| compound | space group | system | theory | calculated band gap [eV] |
|---|---|---|---|---|
| LaCrCl2F4 | I4/mmm | spins alternating (001) planes | r2SCAN-L | 2.20 |
| ZrMo2Se8 | P-3m1 | - | HSE06+D3(BJ) | 0.56 |